Computed values

tetragonal MgNiIn [I4mm] was studied in r2SCAN+rVV10 (remark: doubtful: it includes the strain energy of another functional's geometry), where its formation energy equals -0.14 eV per atom.